At the r2SCAN+rVV10 level, a top Hf atom (originally bonded to 6 O) carrying 1 hfac (the surface has 1 H on its O atoms) on clean m-HfO₂(1̄11) (1.31 nm² slab cell) shows a QTAIM charge of the Hf atom of 2.77 e, a total Bader charge on the ligands of -0.82 e, a Δz(Hf), outward positive of 0.06 Å, a shortest hafnium–surface bond length of 2.06 Å and a number of bonds still linking the Hf atom to the surface of 6.